According to r2SCAN, the molybdenum aluminum silicide Mo<sub>9</sub>Al<sub>2</sub>Si (space group P4<sub>2</sub>/mmc) has a volume of 14.9 Å³ per atom.

According to LDA, the potassium tantalum molybdenum oxide KTaMoO<sub>6</sub> (space group Cmm2) has a volume of 13.0 Å³ per atom.